First-principles data

With PBEsol, we obtain for the band of the antisymmetric C-H stretch of CH3 bonded to N (the lower in wavenumber of 2 such; 2 modes per cell) at the reacting site before the step O-H* + (O)2Hf(C5H5)(NMe2)* → (O)3Hf(C5H5)* + HNMe2 (earlier: HfCp(NMe2)3 binds at O-H and loses NMe2 as HNMe2, then the grafted group loses NMe2 as HNMe2 to another O-H) on amorphous SiO2 with 4.1 OH/nm² (1.5 nm² surface cell) (remark: not checked against measurements; one small patch, and a learned potential made the glass) an infrared intensity (per cell, field normal to the surface) of 23 km/mol.
Calculations on the band of the bend of GeH bonded to three Si (2 modes per cell) at the reacting site after the step H2O(g) → OH* + H* (at the two atoms of one dimer (bare Si and bare Ge)) on clean Si(001)-2×1 (2.4 nm² cell) with rev-vdW-DF2 (remark: not checked against measurements; the product may have lower forms) yield an infrared intensity (per cell, field normal to the surface) of 0.6 km/mol.
With r2SCAN+rVV10, we obtain for the band of the scissor of NH2 bonded to Si (3 modes per cell) at the reacting site before the step N-H* + Mo(NtBu)2(NMe2)2 → N-Mo(NtBu)2(NMe2)* + HNMe2 on β-Si3N4(0001) with 6.0 NH2 and 6.0 NH per nm² (1.5 nm² cell) (remark: not checked against measurements) an infrared intensity (per cell, field normal to the surface) of 94 km/mol.